Simulation summary

At the PBEsol + spin-orbit coupling level, HfAl$_4$C$_4$ (P$\bar{3}$m1) shows a phonon energy at 50% accumulation of the 77 K electrical resistivity of 15 meV. At the DFT (r2SCAN) level, SnP$_3$ (R$\bar{3}$m) shows a phonon energy at 50% accumulation of the 77 K electrical resistivity of 12 meV.